First-principles data

ordered Ge0.5Sn0.5S1.5Se0.5 (P3m1) by HSE06 => computed band gap 0.57 eV